Computed values

PET-MAD gives Hf2V3Os (P6_3/mmc, hexagonal) (temperature: 1600) a mean αL (300–1600 K) from uMLIP molecular dynamics of 8.1 ×10⁻⁶ K⁻¹ and a largest minus smallest linear CTE along the crystallographic axes (300 to 1600 K, molecular dynamics with a foundation potential) of 15.5 ×10⁻⁶ K⁻¹.